Computed values

At the r2SCAN level, Ho3CeS6 (P2_1/m) shows a net moment without the 4f moments of Ho of 1 μB per formula unit and a magnetisation without the 4f moments of Ho of 0.050 T. According to r2SCAN, HoCe3Na4S8 (R-3m) has a net moment without the 4f moments of Ho of 3 μB per formula unit and a magnetisation without the 4f moments of Ho of 0.090 T. At the r2SCAN level, Ho2EuS4 (Pnma) shows a net moment without the 4f moments of Ho of 0.00 μB per formula unit.